Calculated properties

* underdense amorphous InGaZnO4 of density 5.53 g/cm³, O atom (neighbours Zn at 2.04 Å (which has 4 O), In at 2.17 Å (5 O), In at 2.22 Å (5 O), In at 2.30 Å (4 O); 2.48 Å from the defect) at an O vacancy (charge +1; the missing O was bonded to 3 In; nearest metals In at 2.1 Å, In at 2.3 Å, In at 2.4 Å, Ga at 3.6 Å and Zn at 3.7 Å): LAK on r²SCAN geometries (remark: not checked against measurements; a learned potential made the glass; this form is never the stable one in HSE06) isotropic ¹⁷O hyperfine coupling -99.0 MHz, principal ¹⁷O hyperfine value (smallest in size) -87.0 MHz, principal ¹⁷O hyperfine value (middle in size) -88.0 MHz, principal ¹⁷O hyperfine value (largest in size) -123 MHz